- LiAg2AsSe4 (I-4): r2SCAN+rVV10 ab-plane effective electron mass 0.33 m_0, effective electron mass in the c direction 0.36 m_0